Calculated properties

r2SCAN meta-GGA predicts that MoCoP in Pnma, No. 62 has a bulk modulus of 265 GPa.